DFT results

formula & space group & theory & result \\
\hline
trigonal Sn$_3$Pb$_3$S$_4$Se$_2$ & P3m1 & GGA-PBEsol & polycrystalline shear modulus in the Voigt-Reuss-Hill approximation 32.09 GPa; Hill-averaged Young's modulus 81.33 GPa; stiffness matrix element C11 99.10 GPa; stiffness matrix element C12 30.06 GPa; stiffness matrix element C13 45.61 GPa; stiffness matrix element C33 83.38 GPa \\
orthorhombic Sn$_2$ZrSiO$_8$ & Cmm2 & PET-OMAD-S (machine-learned potential) & polycrystalline shear modulus in the Voigt-Reuss-Hill approximation 102.0 GPa; Hill-averaged Young's modulus 263.4 GPa; Poisson's ratio ν$_H$ in the Hill approximation 0.291; polycrystalline longitudinal sound velocity 7.586 km s⁻¹; polycrystalline transverse sound velocity 4.117 km s⁻¹; Θ$_D$ (elastic) 612.2 K \\
trigonal Mo$_6$Ta$_2$W & P-31m & EAM (force field) & polycrystalline shear modulus in the Voigt-Reuss-Hill approximation 113.5 GPa; Hill-averaged Young's modulus 298.0 GPa; stiffness matrix element C11 414.8 GPa; stiffness matrix element C12 187.6 GPa; stiffness matrix element C13 188.4 GPa; stiffness matrix element C33 422.6 GPa \\
cubic OsSrBaH$_6$ & F-43m & PET-OMat-S+D3(BJ) (machine-learned potential) & polycrystalline shear modulus in the Voigt-Reuss-Hill approximation 21.72 GPa; Hill-averaged Young's modulus 56.41 GPa; highest zone-center phonon frequency of the computed cell 1871 1/cm; excess enthalpy over a mechanical mixture of Fm-3m Ba$_2$OsH$_6$ and Fm-3m Sr$_2$OsH$_6$ 15.05 meV per atom; Poisson's ratio ν$_H$ in the Hill approximation 0.299; polycrystalline longitudinal sound velocity 3.582 km s⁻¹ \\